First-principles data

Ir(CH2CHCH2)3* → Ir(CH2CHCH2)2* + CH2CHCH2* on CH3C-precovered Ir(111) (3.7 CH3C/nm²), 1.61 nm² cell
functional: RPBE//rev-vdW-DF2
remark: the reactant is unbound in this method, so this means little
reaction barrier measured from the adsorbed reactant: 1.38 eV

zinc-blende AlAs (F-43m), Be on Al's site next to a vacancy of As, charge +2, atom: Al with 3 As at 2.39 Å, 3.0 Å from the defect
functional: r2SCAN
ground-state q_Bader(Al): 1.89 e
Δq_Bader(Al) relative to the pristine bulk: -0.10 e

one Ta atom on suspended single-layer 1H-MoTe2 with one O substituting for Te on the upper side, where it lands from above, in a periodic sheet of 63 atoms
functional: r²SCAN+rVV10
highest occupied molecular orbital (HOMO) energy with respect to the vacuum on the atom's side of the sheet: -4.80 eV
E_LUMO vs. vacuum level on the side with the atom: -4.44 eV

Al3Ru2 (I4/mmm), vacancy-mediated W diffusion, on Al's site, paired with a vacancy of Al
functional: RPBE on r²SCAN geometries
remark: the same calculation in r2SCAN missed its lab check
E_a for diffusion at constant c_v: 1.25 eV

reaction NiCp2* → Ni(Cp)* + (Cp)* on Ni/Si-terminated NiSi(111) precovered with 5.2 Cl per nm², 1.54 nm² cell
functional: harmonic transition-state theory on rev-vdW-DF2
remark: this method missed its lab check on clean surfaces' barriers; the layer rearranges into a higher form than its reference, and a lower one may exist; the search may have missed a lower arrangement of the layer; any barrier to entering the layer is left out; DFT didn't follow the whole path; may be too fast, as any rise to the separated fragments isn't counted
log10(reaction probability per collision from the gas) at 300 °C, site blocking by the layer ignored: -9.1

H_i close to the Si(001)–Si2N2O boundary, 0.1 Å into the amorphous Si2N2O from interface 2, bonded to 1 N at charge +1, bonded to 1 Si at charge -1
functional: TASK
remark: one site in one model; its depth differs with its charge; the same calculation in HSE06 missed its lab check
effective Hubbard correlation energy U of the defect at charge 0: -1.06 eV

α-Al2O3, Ag interstitial (Ag_i), in its lowest form at each charge
functional: HSE06
remark: the same atoms are lower as another defect; the supercell may bias an open shell's anisotropy; not checked against measurements
P_min (q = +3, E_F at VBM), lowest principal value of the elastic dipole tensor P_ij (P > 0 for expansion): 19.9 eV
second-largest principal value of the elastic dipole tensor P_ij at q = +3 with the Fermi level at the valence band edge (positive sign for expansion): 19.9 eV
largest principal elastic dipole component, q = +3, Fermi level referenced to and set at the VBM (positive sign for lattice dilation): 58.0 eV

bare TiO2-terminated tetragonal SrTiO3(001) after adsorption of 7.4 HCl per nm², removal of one surface atom as SrCl2(g), 1.21 nm² cell
functional: HSE06//r²SCAN+rVV10
remark: not checked against measurements; a rebuilt layer, which a real surface needn't reach; an upper bound
lowest-energy removal cost among the sites examined, any ligands taken off the surface: 3.01 eV

CH3NH* dissociation to CH3* + NH* on Ni2Al3(10-11)-Al
functional: rev-vdW-DF2
remark: this method missed its lab check
reaction barrier measured from the adsorbed reactant: 2.20 eV

(103)[010] symmetric tilt grain boundary in C11b MoSi2, pulled along its normal at 0 K with the lateral lattice held, 36-site bicrystal 3.2 Å across at its narrowest with boundaries 12 Å apart, 450 eV cutoff, strain counted from the clean bicrystal's length
functional: r2SCAN
remark: not fully relaxed
maximum void radius under 15% tensile strain, atomic radii not subtracted: 2.5 Å
largest lateral slip between neighbouring atoms at 15% strain: 1.0 Å

Si, vacancy-Li pair (v_Si–Li_i), in its lowest form at each charge
functional: DD-r²SCAN
remark: the spin is unsure
relaxation volume of the defect with charge +1, electron chemical potential at the VBM: 6.3 Å^3
relaxation volume ΔV_rel of the +1 charge state, Fermi energy at the conduction band edge: 3.6 Å^3
formation energy shift per percent of tensile biaxial (001) strain, q = +1, at E_F = E_V: -50 meV/%
dE_f/dε for uniaxial stress ∥ [110] (ε > 0 in tension, q = +1, E_F = E_VBM, min. over orientations): -59 meV/%
maximum strain derivative of the defect formation energy over orientations, uniaxial tension along [110], charge state +1, Fermi level at the VBM: 12 meV/%

clean Cu(111) surface, one impact of a neutral 25 eV F atom, incident along the normal, on a line that passes 0.71 Å from Cu at the top and 1.90 Å from Cu at the top, slab at 0 K, depths below the host's highest atom, negative above it
functional: r²SCAN molecular dynamics
remark: one trajectory, not a mean
instantaneous projectile kinetic energy (t = 23.3 fs): 9.13 eV
instantaneous projectile kinetic energy (t = 29.8 fs): 10.47 eV
instantaneous projectile kinetic energy (t = 41.6 fs): 11.06 eV
instantaneous projectile kinetic energy (t = 53.7 fs): 10.11 eV
instantaneous projectile kinetic energy (t = 66.5 fs): 8.94 eV
instantaneous projectile kinetic energy (t = 80 fs): 8.28 eV

Ge(100)(2×1) with two H atoms per dimer (one on each Ge), etch step Br2(g) → Br (held as an anion, near the surface but with no covalent bond to it) + Br (on a further Ge and a further Ge), with the surface's Ge-Ge parted (the first reaction of Br2 near the Ge-Ge back bond of (*Ge)2GeBr2; once the site has reacted with 1 HBr), 1.28 nm² cell
functional: rev-vdW-DF2//r²SCAN+rVV10
remark: not checked against measurements
initial-state adsorption energy E_ad (negative for binding): -0.53 eV
E_rxn (product minus isolated reactants): -0.78 eV

bare Ru(10-10) surface, ordered monolayer of the amine C12H27N (R-NH2 → RNH2*, R = dodecyl)
functional: rev-vdW-DF2
remark: not checked against measurements; a small difference, which magnifies errors
differential reaction energy per molecule from 3.49 to 4.36 molecules/nm² (negative = favorable): -1.9 eV

TaSi2 (P6222), freestanding 0.66-nm-thick (0001)-oriented thin film, 3 atomic layers
functional: PBEsol on rescaled r²SCAN geometries
N(E_F): 0.948 states/(eV atom)

rock-salt PbS, P interstitial (P_i), in the growth that favours it most, with chemical potentials relative to the elements of 0 eV for P
functional: r²SCAN+rVV10 with HSE06 band edges
remark: a lower state may be missing; not checked against measurements
defect formation energy ΔH_D,q (q = +3, E_F = E_V): 1.42 eV
defect formation energy ΔH_D,q (q = +1, E_F = E_V): 2.75 eV
defect formation energy ΔH_D,q (q = 0, E_F = E_V): 2.66 eV
defect formation energy ΔH_D,q (q = -1, E_F = E_V): 2.96 eV
defect formation energy at mid-gap: 2.56 eV

cyclo[CH2CH2CH2CH2CH2CH]* + * → cyclo[CH2CH2CH2CH2CHCH]* + H* over Rh(100)
functional: harmonic transition-state theory on optB88-vdW//rev-vdW-DF2
remark: the same calculation in rev-vdW-DF2 missed its lab check on barriers
200 °C forward rate constant, log10(k/s⁻¹): 9.7
300 °C forward rate constant, log10(k/s⁻¹): 10.3
400 °C forward rate constant, log10(k/s⁻¹): 10.7
log10 of the reverse reaction rate per site in s⁻¹ at unit coverages and 300 °C: 6.3

SiH3N(CH3)2(ads) → SiH2N(CH3)2(ads) + H(ads) on WSi2(112) (tetragonal, Si termination, W precoverage 18.5 nm⁻²), 1.24 nm² cell
functional: RPBE//rev-vdW-DF2
remark: a pose with a barely broken bond is lower; an adsorbed state may be short-lived; it may split as it lands; the saddle has no imaginary mode on a rigid slab; the layer is metastable
reaction barrier measured from the adsorbed reactant: 0.13 eV

wurtzite AlN (P63mc), Zr on Al's site next to a vacancy of Al, charge 0, spin 1, about Cs symmetry, nucleus: N with 3 Al at 1.87 to 1.89 Å, with the most spin, mean of 2 alike
functional: r²SCAN on HSE06 geometries
¹⁴N nuclear quadrupole coupling constant: 5.40 MHz
atomic spin population (Voronoi partitioning): 0.814 electrons

amorphous form of Ga2O3, O atom (bonded to 3 Ga; 3.87 Å from the defect) at interstitial H (charge -1; as a hydroxyl; nearest metals Ga at 2.4 Å, Ga at 2.4 Å, Ga at 2.6 Å, Ga at 2.6 Å and Ga at 2.6 Å)
functional: r2SCAN
remark: such values missed their lab check; a learned potential made the glass; metals trap two of the electrons; includes a lasting rearrangement of the glass
C_Q (e²qQ/h) of ¹⁷O: 6.07 MHz
η (EFG): 0.10

dissociation of adsorbed AlCl3 into AlCl2* and Cl* on the Al/Ni-terminated (110) surface of NiAl at a Cp precoverage of 3.7 nm⁻², 1.64 nm² cell
functional: harmonic transition-state theory on rev-vdW-DF2
remark: this method missed its lab check on clean surfaces' barriers; the saddle has no imaginary mode on a rigid slab; any barrier to entering the layer is left out; may be too fast, as any rise to the separated fragments isn't counted
log10(reaction probability per collision from the gas) at 300 °C, site blocking by the layer ignored: -5.1

β-PbF2(111) surface, reaction Pb(C2H5)* + F* + C2H6(g) → Pb(C2H5)2* + HF(g) at a top Pb atom (originally bonded to 7 F), 1.35 nm² cell
functional: HSE06-D3(BJ)//r²SCAN+rVV10
remark: not checked against measurements; a state may be metastable; includes a rearrangement of the surface; may include a rearrangement of the surface
ΔE_rxn for the ligand-uptake step: 1.96 eV

Pt at the coincidence interface of Ru(0001) with Ti-terminated TiN(111), most stable site, one solute atom per 1.01 nm², matched at 16:13 surface cells, rotated by 13.9°, TiN strained by 0.3% and 0.3%
functional: r2SCAN
remark: an idealized interface, with no sites tried inside the TiN
r_min(Pt–Ru) measured from the solute: 2.67 Å
r_min(Pt–Ti) measured from the solute: 2.75 Å
r_min(Pt–N) measured from the solute: 3.32 Å
Q_Bader(Pt solute): -1.01 e
Hirshfeld magnetic moment of the Pt solute: 0.00 μ_B
Voronoi volume of the Pt solute: 14.4 Å^3

aqueous deprotonation with ligand loss [Ru(C2HO4)(H2O)5]⁺ → [Ru(C2O4)(H2O)4] + H2O + H⁺, ligand, in any protonation state: oxalate
functional: DLPNO-CCSD(T)/CBS//B3LYP-D4 plus ωB97M-V/SMD solvation with no outer waters and a literature proton hydration energy
remark: the same calculation in ωB97M-V/SMD missed its lab check; the method's mean absolute error on like measurements is 4.4 log units
acid dissociation exponent at 25 °C: -1.6

BN (F-43m), C on N's site next to Mg on B's site, charge -1, spin 1/2, about C3v symmetry, nucleus: N with 4 B at 1.55 to 1.58 Å, 2.6 Å from the atom with the most spin, mean of 6 alike
functional: PBEsol on HSE06 geometries
a_iso(¹⁴N): 0.95 MHz
¹⁴N dipolar HFCC A_dip (A∥ = A_iso + 2A_dip): 0.39 MHz
atomic spin population (Voronoi partitioning): 0.004 electrons

amorphous In-Ga-Zn oxide (In:Ga:Zn = 5:1:3), O atom (bonded to 2 In and 2 Zn; 3.72 Å from the defect) at an O vacancy holding one H (charge +1; as H on metal; the missing O was bonded to 2 In and 2 Zn; nearest metals Zn at 1.9 Å, Zn at 2.0 Å, In at 2.2 Å, In at 2.4 Å and Ga at 3.3 Å)
functional: HSE06 on r²SCAN geometries
remark: such values missed their lab check; a learned potential made the glass
C_Q (e²qQ/h) of ¹⁷O: -1.85 MHz

β-Si3N4, O-O pair (O_N–O_i), on the N site with 3 Si neighbours at a mean 1.73 Å, net spin 1 μB at charge 0 and 0 μB at charge -1
functional: HISS
remark: such values missed their lab check
vertical transition energy for radiative electron capture, initial charge state 0: 3.41 eV
vertical valence-band-to-defect transition energy, initial charge 0: 3.22 eV

bond-breaking attack by aqueous H2O2, whose O–O bond stays intact, on the Zr–O bond of the Zr-silicate model cluster Zr(OSiH3)2(OH)–OSiH3, 3 further explicit waters, etchant at 1 mol/L, a path on which the metal first binds the new group
functional: r²SCAN-D4/SMD//B3LYP-D4
remark: this method missed its lab check; includes the metal's uptake of water; the metal may hold too few waters; forms with a further bridge, which can be much lower, were left out
Gibbs free energy of the third intermediate (bond intact, new non-water ligand on the metal) relative to the separated reactants at 25 °C: -27.5 kJ/mol
free energy of the Zr–O bond-breaking transition state TS4 relative to the isolated reactants at 25 °C: -3.3 kJ/mol
Gibbs energy ΔG of the post-reactive complex relative to the reactants at infinite separation (25 °C): -22.7 kJ/mol

substrate-free ZrO2 film 8 cation layers thick, cut parallel to the (112) plane of the tetragonal P42/nmc crystal, indexed on a 3.6 × 3.6 × 5.2 Å cell, in-plane lattice relaxed, with areas as cut, bare
functional: r²SCAN+rVV10
remark: not checked against measurements; the film left that phase as it relaxed, and what it became depends on the search
lesser of the two in-plane principal strains relative to bulk, with tension taken as positive: -9.26 %
major principal in-plane strain referenced to the bulk lattice, tension positive: 4.41 %
energy lowering from in-plane lattice relaxation: 170.7 meV per cation

Al-terminated θ-CuAl2(001)/TiN(001) coincidence interface with Sn on the Al site, one solute atom per 0.72 nm², matched at 1:4 surface cells, rotated by 0°, TiN strained by 0.3% and 0.3%
functional: r2SCAN
remark: this method missed its lab check; an idealized interface, with no sites tried inside the TiN
change in ideal work of separation per segregant atom, Rice-Wang thermodynamic model, segregant on the TiN fracture surface (negative if embrittling): 0.41 eV
ΔW_sep/A, solute on the TiN fracture surface: 0.09 J/m²

layered hexagonal (held flat) GaN with Mg on 16.7% of the cation sites and Zr on 16.7% of the cation sites, clamped to the wurtzite phase's (0001) plane at -2% biaxial strain, one quasi-random Ga32Mg8Zr8N48 cell
functional: r2SCAN
remark: not checked against measurements
relative energy (wurtzite film = 0): 441.1 meV per formula unit

tetragonal (P4mm) KNbO3(001) sandwiched between short-circuited V(001) electrodes, 17 cation planes thick, ending in KO, bcc V strained to fit the film, started as one domain, polarity named as it started, at the interface that the polarization points toward
functional: r²SCAN+rVV10
remark: not checked against measurements; the electrode is strained by up to 5.8%; the film split into two opposed domains, so its polarization and field are only means
distance between the film's outermost cation plane and the first electrode plane: 2.46 Å
Δz_buckling (first electrode layer): 0.56 Å
area-normalized Bader charge of the adjacent half-electrode: 3.11 e/nm²
Bader atomic charge averaged over the film's outermost O atoms: -1.22 e
furthest extent of the film's oxygen beyond its last cation layer towards the electrode: 0.42 Å